Calculated properties

compound  case  method  minimum principal value of the onsite force-constant tensor Φ$_{ii}$ of the hydrogen atom [eV/Å²]  on-site force constant of H along the intermediate principal axis [eV/Å²]  on-site force constant of H along the stiffest direction [eV/Å²]
AlAs (aluminum arsenide)  $\mathrm{H_{As}}$ defect, relaxed off-site H configuration, +2 charge state  HSE  1.7  2.1  2.3